Formula  Space group  Case  Method  Remark  Result
trigonal Mg2Cd4S3Se3  P3m1, no. 156  neutral Se self-interstitial (Se_i), 36 atoms/cell  r2SCANh  -  calculated maximum bandgap in the neighbourhood of the Fermi energy 1.350 eV; calculated HOMO-LUMO energy gap ΔEHL 1.350 eV
monoclinic Ta4Ti2SnPb  C2, no. 5  -  BEEF-vdW  -  density of states within about 0.4 eV of the Fermi energy 1.153 states/eV per atom
hexagonal Sc6CuTe2  P-62m, no. 189  neutral Cu-on-Te antisite defect (CuTe), 27 atoms per supercell, pure elements as reference  r2SCAN-L  doubtful: it includes the strain energy of another functional's geometry  E_f 2.89 eV
triclinic W2Mo13  P-1, no. 2  neutral W monovacancy (VW), Mo-rich environment, 30 atoms per supercell  r2SCAN  -  E_f 3.21 eV
fluorite-type PtIn2  -  substitutional Pb impurity at the In site (PbIn), 1 of 16 replaced  PBEsol  -  substitution energy 0.61 eV
orthorhombic Y4Ga3Al  Pmm2, no. 25  neutral Al-on-Y antisite defect (AlY) (next to 2 Al and 5 Ga), 32 atoms per supercell, pure elements as reference  OFR2  doubtful: it includes the strain energy of another functional's geometry  E_f 1.90 eV
monoclinic SnSi6CGe6  Cm, no. 8  substitutional Bi impurity at the Ge site (BiGe) (site 6 of 6), 1 of 18 replaced  r2SCAN  -  density of states within about 0.4 eV of the Fermi energy 0.073 states/eV per atom
rhombohedral PdNi3  R-3m, no. 166  -  PET-OMat-S (machine-learned potential)  -  lowest optical-branch frequency at the BZ center (negative for an imaginary mode) 79.45 1/cm